Calculated properties

| crystal | symmetry | case | expt. | functional | remark | result |
|---|---|---|---|---|---|---|
| Cd3BeTe4 | I-42m | temperature: 300, mass of: Cd, mass: 300.0 | - | Boltzmann equation in r2SCAN, with Cd's mass set to 300 | - | mean lattice thermal conductivity at 300 K by the Boltzmann equation in r2SCAN, with one element's mass changed 2.72 W/(m K); lattice thermal conductivity in its best direction at 300 K by the Boltzmann equation in r2SCAN, with one element's mass changed 2.84 W/(m K); lattice thermal conductivity in its worst direction at 300 K by the Boltzmann equation in r2SCAN, with one element's mass changed 2.49 W/(m K); ratio of the best direction's lattice thermal conductivity to the worst's at 300 K by the Boltzmann equation in r2SCAN, with one element's mass changed 1.14; mean lattice thermal conductivity with one isotope of each element at 300 K by the Boltzmann equation in r2SCAN, with one element's mass changed 2.78 W/(m K); mean width of the phonons, as a share of their frequency, at 300 K by the Boltzmann equation in r2SCAN, with one element's mass changed 1.48 % |
| chalcopyrite AgGaTe2 | - | - | formation enthalpy = -119.6 kJ/mol (298 K, EMF) | r2SCAN+rVV10 | - | formation energy -0.3 eV per atom |
| InAlSeS2 | Cmc21 | - | - | r²SCAN | - | volume 24 Å³ per atom |
| LiCuAl2Te4 | I-4 | - | - | r2SCAN+rVV10 | - | bulk modulus 44 GPa |
| Zr3GeO | Cmcm | - | - | r²SCAN | - | width of the hyperbolic range of photon energy 0.00 eV; chroma C* 7; lightness L* 77; redness a* -4; yellowness b* 6; least plasma energy over polarisations 2.03 eV |
| CaIrIn4 | Pmma | - | - | r²SCAN | - | density 8.26 g/cm³; energy above competing phases -17 meV/atom; cohesive energy 3.59 eV/atom; states at Fermi level 0.21 per eV per atom |
| NiTe2O5 | Pnma | - | - | r2SCAN+U | - | bulk modulus 57 GPa |
| Ga3AlSb4 | P-43m | - | - | G0W0@r2SCAN, with spin-orbit coupling where it matters, at 300 K | - | density-of-states mass of the holes by G0W0 0.50 mₑ |
| Sc2SiS | Cmcm | - | - | Boltzmann equation in the hybrid HSE06 | without scattering by electrons; metallic, and in good metals electrons carry most of the heat; the lattice part leaves out scattering by electrons, so may be too high | electronic thermal conductivity by Wiedemann Franz at 300 K (r2SCAN) 19.00 W/(m K); ratio of the lattice thermal conductivity in HSE06 at 300 K in the best direction to that in the worst 2.39; lattice thermal conductivity in HSE06 at 300 K in the worst direction 8.94 W/(m K); mean lattice thermal conductivity at 300 K by the Boltzmann equation in HSE06 16.61 W/(m K) |
| C15b Laves phase MgCu4Sn | - | - | - | r²SCAN | - | mean ε2 of the transitions between bands from 800 to 2500 nm 33.9; mean absorption of a small sphere in water from 700 to 1350 nm 1.73 μm² per μm³; mean absorption of a small sphere in water from 400 to 700 nm 11.8 μm² per μm³ |
| AgCdAlTe3 | C222 | - | - | r2SCANh | - | computed band gap 1.7 eV |
| Cu2BeSnTe4 | I-42m | temperature: 300 | - | Boltzmann equation in r2SCAN | without scattering by electrons | mean lattice thermal conductivity at 300 K by the Boltzmann equation in r2SCAN 11.38 W/(m K); lattice thermal conductivity in its worst direction at 300 K by the Boltzmann equation in r2SCAN 10.17 W/(m K); ratio of the best direction's lattice thermal conductivity to the worst's at 300 K by the Boltzmann equation in r2SCAN 1.18 |